DFT results

## hexagonal calcium monophosphide in P$\bar{6}$m2, #187
PET-OMat-S (machine-learned potential) results
ΔH$_f$: -1.07 eV atom⁻¹

## orthorhombic AgCNS, -1% biaxial strain parallel to (001)
hybrid DFT (HSE06) results
theoretical direct gap E$_g$,dir: 3.516 eV

## monoclinic K$_2$GaYO$_4$ in P2/m, #10, in the unit cell of K$_2$GaInO$_4$
DFT (r2SCAN) results
min. optical phonon freq. at Γ (imag. as negative): 107.2 1/cm

## ScSb in P63/mmc
DFT (r2SCAN) results
phonon contribution to the basal-plane electrical resistivity at 300 K: 19.47 uOhm cm
ρ$_{ph}$(300 K) along c: 31.27 uOhm cm
λ$_{ep}$: 0.084
mean free path l$_e$ of conduction electrons at 300 K: 27.23 nm